Calculated properties

Q: What does PBEsol on r²SCAN geometries give for the Te recoil in Sb$_{2}$Te$_{3}$ (tetradymite-type host, struck atom bonded to 3 Sb, 140-atom supercell, 0 K, lattice from r2SCAN+rVV10, kick about 3° from [10-10], 64° from a neighbour bond, straight-line path 1.8 Å from the Sb atom 4.9 Å ahead, one MD trajectory after a 8.29 eV recoil) (remark: not checked against measurements)?
A: The energy stored in the relaxed damage is 2.95 eV.

Q: What does DFT-r2SCAN give for the N recoil in BN (hexagonal BN structure, atom with 3 B neighbours, 192 atoms at 0 K, lattice from r2SCAN+rVV10, recoil direction [-0.1 -0.52 0.62 1] (77° from a bond), passing 1.2 Å from the B atom 3.0 Å along the path, one run with a 24.8 eV recoil) (remark: not checked against measurements)?
A: The energy stored in the relaxed damage is 9.35 eV.

Q: What does HSE06 on r²SCAN geometries give for a recoiling N atom in Si2N2O (sinoite structure, axes c < b < a, bonded to 3 Si, 200-atom cell at 0 K, kicked about 3° off [100], 59° from pointing at a bonded neighbour, on a line that passes 1.1 Å from the O atom 2.5 Å ahead, one trajectory after a recoil of 18.8 eV) (remark: not checked against measurements)?
A: The energy stored in the relaxed damage is 10.49 eV.

Task: estimate the r²SCAN molecular dynamics result for a recoiling Al atom in AlF3 (α-AlF3 structure, bonded to 6 F, 176-atom cell at 0 K, kicked about 3° off [0001], 52° from pointing at a bonded neighbour, on a line that passes 1.4 Å from the F atom 1.1 Å ahead) (remark: not checked against measurements).
Answer: energy stored in the relaxed damage (after a recoil of 9.09 eV) 5.38 eV, energy stored in the relaxed damage (after a recoil of 9.95 eV) 5.38 eV and energy stored in the relaxed damage (after a recoil of 11.9 eV) 5.37 eV

Q: What does r²SCAN molecular dynamics give for the In recoil in InGaAs$_{2}$ (CuAu-ordered zinc blende, PKA bonded to 4 As, 144-atom supercell, 0 K, recoil along [-0.52 -0.3 1], 24° from the nearest bond direction, impact parameter 1.1 Å to the As atom 2.4 Å ahead) (remark: not checked against measurements)?
A: The energy stored in the relaxed damage (after a recoil of 17.2 eV) is 5.08 eV.